At the DFT-r2SCAN level, Be4ZnSiC4 in No. 115 shows a calculated density of 3.37 g cm⁻³, an E_hull (compound itself excluded from the hull) of 462 meV per atom, an atomization energy per atom of 4.94 eV per atom and a Fermi-level density of states of 0.36 per eV per atom.
According to r2SCAN+rVV10, the (10-11) surface plane of CaGe3Te4 in No. 160 has a γ_surf of 0.43 J/m2.
At the DFT-r2SCAN level, MgNb2O4 in No. 60 shows a rigidity modulus of 110 GPa and an E-modulus of 272 GPa.
At the r2SCAN+rVV10 with the gap of HSE06, with independent particles level, ordered AgInTe0.5S1.5 in No. 5 shows a film extinction coefficient at 193 nm of 1.65 and a refractive index n of the film at 193 nm of 2.45.
According to Boltzmann equation in r2SCAN+U, ordered W0.5Mo0.5O2 in No. 113 (remark: without scattering by spins) has a ratio of κph along the most conductive direction to that along the least conductive (300 K, Boltzmann equation, r²SCAN+U) of 1.03, a smallest principal value of the lattice thermal conductivity tensor at room temperature from the Boltzmann transport equation with r²SCAN+U of 30.08 W/(m·K) and a r2SCAN+U direction-averaged lattice thermal conductivity κL at room temperature of 30.7 W/(m·K).
Experimentally, SiO2 (P3121) has a band gap of 8.9 eV (hexagonal, direct). At the DFT-r2SCAN level, alpha-quartz silica in No. 152 shows a calculated electronic band gap of 6.60 eV.
According to DFT-r2SCAN, Ag6PbSnGe6Si2P12 in No. 8 has a magnetization M of 0.00 Bohr magnetons per atom.
At the DFT-r2SCAN level, CaCuPt2O6 in No. 65 shows a K0 of 197 GPa.
At the DFT-r2SCAN level, Ba3WN4 in No. 217 shows a ΔHf of -0.91 eV per atom.
According to DFT-HSE06, CuZnAuSiTe4 in I-4 has a calculated minimum direct band gap of 1.15 eV.
At the DFT-r2SCAN level, KNa2Au2 in P42/mnm shows an average volume per atom of 25.8 Å³ per atom.
According to DFT-HSE06, WO3 in P-3c1 (temperature: 300) has a HSE06 κph(300 K) along the crystallographic c axis from the Peierls–Boltzmann equation of 8.57 W/(m·K).
At the r2SCAN+rVV10 level, Ba4Bi2Cd2O10(O2) in No. 38 shows a transport spin polarisation Pt (negative for minority spin) of 0.00 %, an rms group velocity of electrons at the Fermi energy of 1.89 10⁵ m/s, a lowest plasma frequency ωp along any direction of 0.81 eV, a resistivity–MFP product of 154.7 10⁻¹⁶ Ω m², a (ρλ)_min (best transport axis) of 131.7 10⁻¹⁶ Ω m² and a resistivity–mean free path product along the least favorable axis of 224.7 10⁻¹⁶ Ω m².
According to r2SCAN+rVV10, PdPtH in No. 187 has a magnetization M of 0.00 Bohr magnetons per atom.
At the DFT-r2SCAN level, MoTc3Rh2Si6 in No. 143 shows an average volume per atom of 13.5 Å³ per atom.
At the HSE06+D3 level, ordered CdSnSb1.5As0.5 in No. 5 shows a calculated electronic band gap of 0.35 eV.
At the DFT-r2SCAN level, Li15MgCu8Sn8 in No. 216 shows a calculated density of 5.33 g cm⁻³, an E_hull (compound itself excluded from the hull) of -3 meV per atom, an atomization energy per atom of 2.91 eV per atom and a Fermi-level density of states of 0.23 per eV per atom.
At the DFT-r2SCAN level, Ni11GaGe6O24 in No. 164 (remark: the magnetic order is undecided) shows a max. atomic moment of 1.64 μB, a saturation magnetization of 0.59 T, a spin polarization ratio at the Fermi energy (absolute value) of 91 % and an energy gain of the FM state over the most stable alternative spin configuration of 1 meV per magnetic atom.
At the DFT-r2SCAN level, the (10-11) surface plane of BaAu2 in No. 191 shows a work function φ of 2.83 eV.
When Sc2O3 (body-centred cubic, Ia-3) is measured, the density is 3.864 g/cm³. When Sc2O3 (cubic, Ia-3) is measured, the band gap is 6.0 eV. At the r2SCAN0 level, Sc2O3 in C2/m shows a calculated minimum direct band gap of 6.91 eV and a calculated density of 3.85 g cm⁻³.
According to DFT-r2SCAN, the (01-11) surface plane of MgAl2Si2 in No. 164 has a work function φ of 3.86 eV.
At the PBEsol, from the optical spectrum level, K2Li2Ba4Ag4Po3Te9 in No. 25 (wavelength: 633, thickness: 10) shows a Drude plasma frequency of 4.38 eV.
According to DFT-r2SCAN, V4Be2C5 in No. 164 (spin-restricted) has an average volume per atom of 8.3 Å³ per atom.
At the DFT-r2SCAN level, IrBe5 in F-43m shows a TDDFT absorption depth at 30.4 nm of 35.2 nm, a TDDFT absorption depth at 58.4 nm of 10.3 nm, a TDDFT reflectance at 30.4 nm of 0.56 % and a TDDFT reflectance at 58.4 nm of 25.0 %.